First-principles data

1. hexagonal MgNSc₂ (P6₃/mmc), (101̄0)-oriented surface, 13.9 Å film: r²SCAN+rVV10 mean density of states in a window of roughly ±0.2 eV centred on EF 0.876 states/eV per atom
2. trigonal Al₃Rh₂ (P3̄m1), (101̄0)-oriented surface, 10.8 Å film: GGA-PBEsol (remark: doubtful) mean density of states in a window of roughly ±0.2 eV centred on EF 0.476 states/eV per atom
3. Ag5Cu3 (C2/m), (100) surface, 13.5 Å film: GGA-PBEsol mean density of states in a window of roughly ±0.2 eV centred on EF 0.323 states/eV per atom
4. tetragonal GaIr₂W (P4/mmm), (1 1 0)-oriented surface, 4.0 Å film: r²SCAN mean density of states in a window of roughly ±0.2 eV centred on EF 0.870 states/eV per atom
5. tetragonal AuPt₃Zn₂ (P4/mmm), (1 1 0)-oriented surface, 6.0 Å film: r²SCAN (remark: doubtful) mean density of states in a window of roughly ±0.2 eV centred on EF 0.374 states/eV per atom
6. hexagonal Al₂NiPtTi₂ (P6̄m2), (112̄0)-oriented surface, 8.7 Å film: SOGGA mean density of states in a window of roughly ±0.2 eV centred on EF 1.016 states/eV per atom
7. YRuSi (Pnma), (010) surface, 8.6 Å film: r²SCAN mean density of states in a window of roughly ±0.2 eV centred on EF 0.667 states/eV per atom
8. rhombohedral SrZn₃ (R3̄m), (112̄0)-oriented surface, 4.3 Å film: r²SCAN mean density of states in a window of roughly ±0.2 eV centred on EF 0.793 states/eV per atom
9. monoclinic AsN₂S₂Y₆ (C2/m), (1 1 0)-oriented surface, 5.3 Å film: HSE06 mean density of states in a window of roughly ±0.2 eV centred on EF 0.517 states/eV per atom
10. tetragonal Co₄Ni (I4/m), (1 1 0)-oriented surface, 11.6 Å film: MS0 mean density of states in a window of roughly ±0.2 eV centred on EF 0.814 states/eV per atom, electron spin polarization in an energy window around EF -65.33 %, maximum local spin moment 2.042 μ_B
11. orthorhombic Mg₃PdPt (Cmcm), (0 1 0)-oriented surface, 15.9 Å film: GGA-PBEsol mean density of states in a window of roughly ±0.2 eV centred on EF 0.369 states/eV per atom
12. Mn2FeCo (I4/mmm), (100) surface, 5.2 Å film: HSE06 mean density of states in a window of roughly ±0.2 eV centred on EF 0.282 states/eV per atom, electron spin polarization in an energy window around EF -5.16 %, maximum local spin moment 3.941 μ_B
13. rhombohedral Hf₂S₃Se₃Ta (R3), 2D sheet, 1 layer: r²SCAN+D3(BJ) mean density of states in a window of roughly ±0.2 eV centred on EF 0.434 states/eV per atom
14. monoclinic Al₃Ga₂Mg₂ (C2/m), (1 0 0)-oriented surface, 4.7 Å film: HSE06 mean density of states in a window of roughly ±0.2 eV centred on EF 0.339 states/eV per atom
15. trigonal NbW₂ (P3̄m1), (101̄0)-oriented surface, 7.8 Å film: GGA-PBEsol mean density of states in a window of roughly ±0.2 eV centred on EF 0.948 states/eV per atom
16. BaCaZn (P4/nmm): GGA-PBEsol mean density of states in a window of roughly ±0.2 eV centred on EF 0.912 states/eV per atom, Voigt–Reuss–Hill shear modulus 13.32 GPa, VRH Young's modulus 32.62 GPa, C11 37.79 GPa, C12 11.33 GPa, C13 12.08 GPa